Calculated properties

r2SCAN run on La2Mn3CuGe4 (space group P-4m2, tetragonal) finished: distance between the nearest copper and germanium atoms = 2.50 Å, distance between the nearest manganese and germanium atoms = 2.50 Å, distance between the nearest lanthanum and germanium atoms = 3.26 Å